Simulation summary

monoclinic ordered InP₀.₁₂₅As₀.₇₅Sb₀.₁₂₅ [Cm], neutral As vacancy (V(As)) (site 4 of 6), 32-atom supercell, referenced to the pure elements
functional: HSE06
remark: doubtful: it includes the strain energy of another functional's geometry
formation enthalpy: 2.48 eV

Zr2Co2Al [P4/mbm], (100) surface, 3.4 Å film
functional: SOGGA
remark: doubtful: it includes the strain energy of another functional's geometry
γ_surf: 2.20 J m⁻²

monoclinic cadmium magnesium zinc telluride CdMgZn₄Te₆ [Cm]
functional: PBEsol
hole effective mass (harmonic mean over directions): 0.258 m0
energy of mixing ΔE_mix (reference states: CdZn₅Te₆ and CdMg₅Te₆, both in space group Cm): 10.33 meV/atom

orthorhombic intermetallic Mn₂PdAu₃ [Cmmm], neutral Au-on-Pd antisite (Au(Pd)), 36-atom simulation cell
functional: r2SCAN
mean outward relaxation of the nearest neighbours around the defect: 0.027 Å
maximum host-atom displacement Δr_max: 0.031 Å

monoclinic ordered Si₀.₃₇₅Ge₀.₆₂₅ [Cm]
functional: Tersoff (force field)
atomic volume: 21.6 Å³/atom

monoclinic Ti₃Si₅C₈ [Pm], neutral C vacancy (V(C)) (site 6 of 8), 32-atom supercell, referenced to the pure elements
functional: r2SCAN
formation enthalpy: 2.30 eV

tetragonal intermetallic CaLa₂In [P4/mmm]
functional: HSE06
mean density of states in a window of roughly ±0.4 eV centred on EF: 0.755 states/eV per atom

rhombohedral cesium potassium gold arsenide Cs₃K₂AuAs₂(112̄0) [R3̄m], 6.0 Å slab
functional: HSE06
remark: doubtful: it includes the strain energy of another functional's geometry
γ_surf: 0.19 J m⁻²